r2SCAN predicts that an O atom (bonded to 2 Ga and 1 Zn; 3.32 Å from the defect) (the higher in coupling of 2 such) at an O vacancy holding one H (charge -1; as H on metal; the missing O was bonded to 3 Ga; nearest metals Ga at 1.3 Å, Ga at 2.0 Å, Ga at 2.4 Å, Ga at 3.0 Å and Ga at 3.5 Å) in amorphous gallium-zinc oxide (5:1 Ga:Zn) (remark: such values missed their lab check; a learned potential made the glass; metals trap two of the electrons, and in HSE06 such forms are almost never as stable as charge +1) has a quadrupole coupling C_Q of ¹⁷O of 5.44 MHz and a field-gradient asymmetry η of 0.35.

LAK on r²SCAN geometries predicts that an O atom (of a hydroxyl; neighbours Zn at 1.96 Å (which has 4 O), Zn at 1.96 Å (5 O); H at 0.974 Å; 0.97 Å from the defect) at interstitial H (charge -1; as a hydroxyl; nearest metals Zn at 2.4 Å, Zn at 2.4 Å, Zn at 2.6 Å, Zn at 2.7 Å and In at 2.7 Å) in amorphous In-Ga-Zn-O (In:Ga:Zn = 1:3:6) (remark: such values missed their lab check; a learned potential made the glass; it may ionize in a larger cell; metals trap two of the electrons, and in HSE06 such forms are almost never as stable as charge +1) has a quadrupole coupling C_Q of ¹⁷O of -5.91 MHz and a field-gradient asymmetry η of 0.64.

r2SCAN gives an O atom (bonded to 1 In and 2 Ga; 3.38 Å from the defect) at an O vacancy (charge +2; the missing O was bonded to 3 In and 1 Ga; nearest metals In at 2.2 Å, In at 2.3 Å, Ga at 2.3 Å, In at 2.7 Å and In at 3.4 Å) in amorphous InGaZnO4 (cooled at 270 K/ps) (remark: such values missed their lab check; a learned potential made the glass; the structure isn't a minimum in HSE06) a quadrupole coupling C_Q of ¹⁷O of 5.75 MHz and a field-gradient asymmetry η of 0.56.

r2SCAN gives an O atom (bonded to 3 In and 1 Ga at 2.00 to 2.26 Å) in amorphous In-Ga-Zn oxide (In:Ga:Zn = 2:3:1) (defect-free, quenched sample 1) (remark: such values missed their lab check; a learned potential made the glass) a quadrupole coupling C_Q of ¹⁷O of -3.81 MHz and a field-gradient asymmetry η of 0.42.

r2SCAN predicts that an O atom (bonded to 2 Ga and 2 Zn at 1.84 to 2.29 Å) in amorphous In-Ga-Zn oxide (In:Ga:Zn = 2:1:2) (defect-free, quenched sample 4) (remark: such values missed their lab check; a learned potential made the glass) has a quadrupole coupling C_Q of ¹⁷O of 3.09 MHz and a field-gradient asymmetry η of 0.56.

HSE06 on r²SCAN geometries predicts that an O atom (bonded to 3 Ga; 3.17 Å from the defect) at an O vacancy (charge 0; the missing O was bonded to 3 Ga; nearest metals Ga at 1.5 Å, Ga at 1.8 Å, Ga at 2.1 Å, Ga at 3.2 Å and Ga at 3.5 Å) in amorphous indium-gallium oxide (1:5 In:Ga) (remark: such values missed their lab check; a learned potential made the glass) has a quadrupole coupling C_Q of ¹⁷O of 3.92 MHz.

LAK on r²SCAN geometries predicts that an O atom (bonded to 2 In, 1 Ga and 1 Zn; 3.37 Å from the defect) at an O vacancy holding one H (charge +1; as H on metal; the missing O was bonded to 4 In; nearest metals In at 2.1 Å, In at 2.3 Å, In at 2.3 Å, In at 2.5 Å and Ga at 3.5 Å) in amorphous In-Ga-Zn-O (In:Ga:Zn = 3:1:2) (remark: such values missed their lab check; a learned potential made the glass) has a quadrupole coupling C_Q of ¹⁷O of 2.23 MHz.

HSE06 on r²SCAN geometries gives an O atom (bonded to 4 Zn; 2.50 Å from the defect) at an O vacancy (charge +2; the missing O was bonded to 1 In and 3 Zn; nearest metals In at 2.1 Å, Zn at 2.3 Å, Zn at 2.5 Å, Zn at 2.8 Å and Ga at 3.4 Å) in amorphous In-Ga-Zn-O (In:Ga:Zn = 1:1:2) (remark: such values missed their lab check; a learned potential made the glass) a quadrupole coupling C_Q of ¹⁷O of 1.90 MHz.

HSE06 on r²SCAN geometries predicts that an O atom (bonded to 3 In; 2.40 Å from the defect) at interstitial H (charge +1; as a hydroxyl; nearest metals In at 2.6 Å, In at 2.6 Å, In at 2.8 Å, In at 2.8 Å and In at 3.5 Å) in non-crystalline In2O3 (remark: such values missed their lab check; a learned potential made the glass) has a quadrupole coupling C_Q of ¹⁷O of 3.60 MHz.

HSE06 on r²SCAN geometries predicts that an O atom (bonded to 1 In, 1 Ga and 2 Zn; 2.71 Å from the defect) at an O vacancy holding two H (charge 0; as two H on metals; the missing O was bonded to 2 In and 2 Ga; nearest metals Ga at 1.7 Å, Ga at 2.2 Å, In at 2.4 Å, In at 2.4 Å and Zn at 3.6 Å) in amorphous In-Ga-Zn-O (In:Ga:Zn = 4:2:3) (remark: such values missed their lab check; a learned potential made the glass) has a quadrupole coupling C_Q of ¹⁷O of -1.83 MHz.

r2SCAN predicts that an O atom (bonded to 4 In; 3.26 Å from the defect) (the lower in coupling of 2 such) at interstitial H (charge -1; as H on metal; nearest metals In at 1.8 Å, In at 1.9 Å, Ga at 2.8 Å, Ga at 3.0 Å and Ga at 3.7 Å) in amorphous indium-gallium oxide (3:1 In:Ga) (remark: such values missed their lab check; a learned potential made the glass; usually not the lowest form at this charge) has a quadrupole coupling C_Q of ¹⁷O of 1.53 MHz and a field-gradient asymmetry η of 0.40.

r2SCAN predicts that an O atom (bonded to 3 In; to 4 In without the defect; 3.70 Å from the defect) at an O vacancy (charge 0; the missing O was bonded to 1 In and 2 Ga; nearest metals In at 1.7 Å, Ga at 1.8 Å, Ga at 2.5 Å, Ga at 3.3 Å and In at 3.4 Å) in amorphous In-Ga oxide (In:Ga = 2:1) (remark: such values missed their lab check; a learned potential made the glass; includes a lasting rearrangement of the glass) has a quadrupole coupling C_Q of ¹⁷O of 4.61 MHz and a field-gradient asymmetry η of 0.51.

r2SCAN gives an O atom (bonded to 4 Zn; 3.80 Å from the defect) at interstitial H (charge +1; as a hydroxyl; nearest metals Ga at 2.5 Å, Zn at 2.6 Å, Zn at 2.6 Å, Zn at 2.7 Å and Zn at 2.7 Å) in amorphous In-Ga-Zn-O (In:Ga:Zn = 1:3:2) (remark: such values missed their lab check; a learned potential made the glass) a quadrupole coupling C_Q of ¹⁷O of -1.99 MHz and a field-gradient asymmetry η of 0.53.

LAK on r²SCAN geometries gives an O atom (bonded to 2 In and 2 Zn; 3.74 Å from the defect) at an O vacancy (charge 0; the missing O was bonded to 3 In and 1 Zn; nearest metals In at 2.0 Å, In at 2.4 Å, Zn at 2.6 Å, In at 2.8 Å and Zn at 3.4 Å) in amorphous In-Zn oxide (In:Zn = 1:1) (remark: such values missed their lab check; a learned potential made the glass) a quadrupole coupling C_Q of ¹⁷O of -1.07 MHz.

LAK on r²SCAN geometries predicts that an O atom (bonded to 1 In and 2 Ga; 3.47 Å from the defect) at an O vacancy holding one H (charge -1; as H on metal; the missing O was bonded to 1 In, 1 Ga and 1 Zn; nearest metals In at 2.2 Å, In at 2.6 Å, Ga at 3.3 Å, Zn at 3.6 Å and Ga at 3.8 Å) in amorphous In-Ga-Zn oxide (In:Ga:Zn = 2:1:1) (remark: such values missed their lab check; a learned potential made the glass; it may ionize in a larger cell; metals trap two of the electrons, and in HSE06 such forms are almost never as stable as charge +1; includes a lasting rearrangement of the glass) has a quadrupole coupling C_Q of ¹⁷O of 5.50 MHz.

LAK on r²SCAN geometries gives an O atom (bonded to 3 In and 1 Ga; 3.61 Å from the defect) at interstitial H (charge +1; as a hydroxyl; nearest metals Ga at 2.4 Å, In at 2.6 Å, In at 2.6 Å, In at 2.9 Å and In at 3.2 Å) in amorphous indium-gallium oxide (1:1 In:Ga) (remark: such values missed their lab check; a learned potential made the glass) a quadrupole coupling C_Q of ¹⁷O of 1.49 MHz.

LAK on r²SCAN geometries predicts that an O atom (bonded to 1 In, 1 Ga and 1 Zn at 1.80 to 2.12 Å) in amorphous In-Ga-Zn oxide (In:Ga:Zn = 3:1:1) (defect-free, quenched sample 3) (remark: such values missed their lab check; a learned potential made the glass) has a quadrupole coupling C_Q of ¹⁷O of 3.96 MHz.

r2SCAN gives an O atom (bonded to 2 In, 1 Ga and 1 Zn; 3.80 Å from the defect) at interstitial H (charge -1; as H on metal; nearest metals In at 2.1 Å, In at 2.2 Å, In at 2.2 Å, In at 2.9 Å and Zn at 2.9 Å) in amorphous In-Ga-Zn-O (In:Ga:Zn = 5:1:6) (remark: such values missed their lab check; a learned potential made the glass; usually not the lowest form at this charge) a quadrupole coupling C_Q of ¹⁷O of 1.10 MHz and a field-gradient asymmetry η of 0.15.

HSE06 on r²SCAN geometries gives an O atom (of a hydroxyl; neighbours Zn at 1.94 Å (which has 4 O), Zn at 2.08 Å (4 O), Zn at 2.12 Å (4 O); H at 0.967 Å; 0.97 Å from the defect) at interstitial H (charge +1; as a hydroxyl; nearest metals Zn at 2.4 Å, Zn at 2.6 Å, Zn at 2.6 Å, Zn at 2.6 Å and Zn at 2.7 Å) in amorphous gallium-zinc oxide (1:5 Ga:Zn) (remark: such values missed their lab check; a learned potential made the glass) a quadrupole coupling C_Q of ¹⁷O of -6.49 MHz and a field-gradient asymmetry η of 0.63.

HSE06 on r²SCAN geometries gives an O atom (bonded to 1 In and 2 Zn; 2.58 Å from the defect) at an O vacancy (charge +2; the missing O was bonded to 1 In, 1 Ga and 2 Zn; nearest metals Zn at 2.0 Å, Zn at 2.3 Å, In at 2.6 Å, Ga at 2.9 Å and Ga at 3.2 Å) in amorphous In-Ga-Zn-O (In:Ga:Zn = 5:1:3) (remark: such values missed their lab check; a learned potential made the glass; includes a lasting rearrangement of the glass) a quadrupole coupling C_Q of ¹⁷O of 4.75 MHz.

HSE06 on r²SCAN geometries predicts that an O atom (bonded to 3 In and 1 Zn; 2.85 Å from the defect) at an O vacancy (charge 0; the missing O was bonded to 3 In; nearest metals In at 1.4 Å, In at 2.1 Å, In at 2.4 Å, In at 3.3 Å and In at 3.3 Å) in amorphous In-Zn oxide (In:Zn = 2:1) (remark: such values missed their lab check; a learned potential made the glass) has a quadrupole coupling C_Q of ¹⁷O of 2.39 MHz.

HSE06 on r²SCAN geometries gives an O atom (bonded to 1 In and 3 Zn; 3.72 Å from the defect) at an O vacancy (charge +2; the missing O was bonded to 3 In and 1 Zn; nearest metals In at 2.3 Å, Zn at 2.5 Å, In at 2.7 Å, In at 3.2 Å and In at 3.3 Å) in amorphous In-Zn oxide (In:Zn = 1:2) (remark: such values missed their lab check; a learned potential made the glass; the sign means little, as η is near 1) a quadrupole coupling C_Q of ¹⁷O of -2.25 MHz.

LAK on r²SCAN geometries predicts that an O atom (bonded to 2 In and 2 Ga at 1.87 to 2.22 Å) in amorphous In-Ga-Zn-O (In:Ga:Zn = 4:1:1) (quenched, defect-free, sample ID 4) (remark: such values missed their lab check; a learned potential made the glass) has a quadrupole coupling C_Q of ¹⁷O of 2.89 MHz.

r²SCAN with semicore states gives an O atom (bonded to 3 In at 2.13 to 2.20 Å) in amorphous In-Zn oxide (In:Zn = 5:1) (defect-free, quenched sample 1) (remark: such values missed their lab check; a learned potential made the glass) a quadrupole coupling C_Q of ¹⁷O of 2.06 MHz.

HSE06 on r²SCAN geometries predicts that an O atom (bonded to 2 In and 2 Zn; 2.88 Å from the defect) at an O vacancy holding one H (charge -1; as H on metal; the missing O was bonded to 3 In; nearest metals In at 2.1 Å, In at 2.1 Å, In at 2.3 Å, In at 3.5 Å and Zn at 3.5 Å) in amorphous indium-zinc oxide (1:5 In:Zn) (remark: such values missed their lab check; a learned potential made the glass; it may ionize in a larger cell; metals trap two of the electrons, and in HSE06 such forms are almost never as stable as charge +1) has a quadrupole coupling C_Q of ¹⁷O of -3.04 MHz.

LAK on r²SCAN geometries predicts that an O atom (bonded to 4 In; 2.57 Å from the defect) at an O vacancy holding two H (charge 0; as two H on metals; the missing O was bonded to 2 In, 1 Ga and 1 Zn; nearest metals Ga at 2.2 Å, Zn at 2.2 Å, In at 2.2 Å, In at 2.3 Å and In at 3.6 Å) in amorphous In-Ga-Zn-O (In:Ga:Zn = 10:1:1) (remark: such values missed their lab check; a learned potential made the glass) has a quadrupole coupling C_Q of ¹⁷O of -3.04 MHz.

r2SCAN predicts that an O atom (bonded to 3 Zn; 2.51 Å from the defect) at an O vacancy holding one H (charge -1; as H on metal; the missing O was bonded to 1 Ga and 3 Zn; nearest metals Ga at 1.5 Å, Zn at 1.7 Å, Zn at 1.8 Å, Zn at 2.0 Å and Ga at 3.3 Å) in amorphous gallium-zinc oxide (1:1 Ga:Zn) (remark: such values missed their lab check; a learned potential made the glass; metals trap two of the electrons, and in HSE06 such forms are almost never as stable as charge +1) has a quadrupole coupling C_Q of ¹⁷O of 4.12 MHz and a field-gradient asymmetry η of 0.57.

LAK on r²SCAN geometries gives an O atom (bonded to 3 In and 1 Ga; 3.23 Å from the defect) at interstitial H (charge -1; as a hydroxyl; nearest metals In at 2.6 Å, In at 2.8 Å, In at 2.9 Å, Ga at 3.0 Å and In at 3.1 Å) in amorphous In-Ga-Zn-O (In:Ga:Zn = 2:2:1) (remark: such values missed their lab check; a learned potential made the glass; the structure isn't a minimum in HSE06; metals trap two of the electrons, and in HSE06 such forms are almost never as stable as charge +1; includes a lasting rearrangement of the glass) a quadrupole coupling C_Q of ¹⁷O of 3.10 MHz.